hydroxylated α-cristobalite SiO2(101) (single silanols, 4.9 OH/nm²), band of the bend of OH bonded to Si (mixed with the motion of the slab's own bonds; Si-O stretch of OH bonded to Si; 2 modes per cell) at the reacting site before the step O-HfCl3* + H2O → O-HfCl2(OH)* + HCl (earlier: HfCl4 binds at O-H and loses Cl as HCl), 1.6 nm² supercell by rev-vdW-DF2 (remark: not checked against measurements; less sure, as it couples to atoms that were held) → infrared intensity I_⊥ (per cell, field perpendicular to the surface plane) 130 km/mol